{"formula": "niobium boride NbB2", "sg": "No. 141", "xc": "DFT (PBEsol)", "V/N [Å³/atom]": 9.1}
{"formula": "BrSY", "sg": "No. 62", "xc": "r2SCAN meta-GGA", "magnetic moment [μ_B/atom]": 0.00}
{"formula": "RbTlCl2", "sg": "P4/mmm", "xc": "r2SCAN+rVV10", "magnetic moment [μ_B/atom]": 0.00}
{"formula": "La2Sc2Pb2C", "sg": "I4/mmm", "xc": "DFT-LDA", "ΔE_f [eV/atom]": -0.74}